Computed values

We ran DFT (r2SCAN) on an O atom (bonded to 3 Ga; 2.98 Å from the defect) at interstitial H (charge -1; as H on metal; nearest metals Ga at 1.6 Å, Zn at 2.0 Å, Zn at 2.4 Å, Ga at 3.1 Å and Zn at 3.1 Å) in amorphous InGaZnO4 (cooled at 3 K/ps) (remark: not checked against measurements; a learned potential made the glass; usually not the lowest form at this charge; without the cell's charged background, about 0.2 eV higher per unit of positive charge; with the core hole its sign may differ) and found that its initial-state ΔBE(O 1s) vs. the O mean in the defect-free film is 0.08 eV and its initial-state O 1s core-level binding energy shift relative to the same atom in the defect-free structure is -0.13 eV. We ran DFT (r2SCAN) on V_O in amorphous In-Ga-Zn-O (In:Ga:Zn = 3:1:2 at. ratio) (E$_{F}$ at CBM, ½O$_{2}$ as reference state, 168-atom structure no. 2) (remark: a learned potential made the glass; not checked against measurements) and found that its E$_{f}$ + E$_{m}$ (lowest formation energy, long-range migration barrier), q = +2 is 2.77 eV.